Computed values

| compound | space group | system | method | remark | result |
|---|---|---|---|---|---|
| Mo3N2 | R-3c | (10-11) surface, 4.2 Å film | BEEF-vdW | - | near-Fermi-level density of states (DOS, window half-width ≈ 0.2 eV) 0.615 states/eV per atom |
| CaZn2Si2 | I4/mmm | - | DFT-LDA | - | near-Fermi-level density of states (DOS, window half-width ≈ 0.2 eV) 0.208 states/eV per atom |
| Y3ScAg2 | P4/mmm | - | mBEEF | - | near-Fermi-level density of states (DOS, window half-width ≈ 0.2 eV) 0.988 states/eV per atom |
| Nb2WMo6 | C2/m | - | BEEF-vdW | - | near-Fermi-level density of states (DOS, window half-width ≈ 0.2 eV) 0.538 states/eV per atom |
| CoPt2Cu | R3m | (11-20) surface, 4.0 Å film | r2SCAN meta-GGA | doubtful | near-Fermi-level density of states (DOS, window half-width ≈ 0.2 eV) 0.661 states/eV per atom; electron spin polarization in an energy window around E_F -49.87 % |
| VNbO4 | Cmm2 | (100) face, 13.1 Å thick film | HSE06 hybrid DFT | - | near-Fermi-level density of states (DOS, window half-width ≈ 0.2 eV) 0.079 states/eV per atom; electron spin polarization in an energy window around E_F 99.79 %; max. atomic spin moment m_s 1.579 μB |
| LaScAl2 | P4/mmm | - | r2SCAN meta-GGA | - | near-Fermi-level density of states (DOS, window half-width ≈ 0.2 eV) 0.510 states/eV per atom; mean Fermi velocity ⟨v_F⟩ 4.412 10⁵ m/s |
| ordered Zr0.75Ti0.25Rh | P4/mmm | (110) face, 6.6 Å thick film | r2SCAN meta-GGA | - | near-Fermi-level density of states (DOS, window half-width ≈ 0.2 eV) 0.615 states/eV per atom |
| YAgCu | I4mm | (110) face, 5.0 Å thick film | HSE06 hybrid DFT | - | near-Fermi-level density of states (DOS, window half-width ≈ 0.2 eV) 0.583 states/eV per atom |
| YbCuSb2 | P4/nmm | (100) face, 12.9 Å thick film | r2SCAN meta-GGA | doubtful | near-Fermi-level density of states (DOS, window half-width ≈ 0.2 eV) 1.352 states/eV per atom |
| SrCa2Zn2Ga2 | R-3m | (11-20) surface, 11.2 Å film | DFT-LDA | - | near-Fermi-level density of states (DOS, window half-width ≈ 0.2 eV) 0.521 states/eV per atom |
| Mg5In2Ga | I4/mmm | (100) face, 8.9 Å thick film | optB88-vdW | doubtful | near-Fermi-level density of states (DOS, window half-width ≈ 0.2 eV) 0.418 states/eV per atom |
| AuAg4Al | Cmmm | - | r2SCAN meta-GGA | - | near-Fermi-level density of states (DOS, window half-width ≈ 0.2 eV) 0.265 states/eV per atom |
| CoCu4 | - | (0001) film, ~10 Å slab cut parallel to {111} of the cubic parent structure, with Ag occupying the outermost Cu sites | LDA (VWN) | - | near-Fermi-level density of states (DOS, window half-width ≈ 0.2 eV) 0.604 states/eV per atom; electron spin polarization in an energy window around E_F -45.21 %; max. atomic spin moment m_s 1.524 μB |
| ScPtAgZn | - | (110) film, thickness of about 9 Å, with substitution of the outermost Ag by Au | DFT (PBEsol) | doubtful | near-Fermi-level density of states (DOS, window half-width ≈ 0.2 eV) 0.480 states/eV per atom |
| Sc4Ga2O | I4/mmm | (100) face, 10.4 Å thick film | DFT-LDA | - | near-Fermi-level density of states (DOS, window half-width ≈ 0.2 eV) 0.786 states/eV per atom |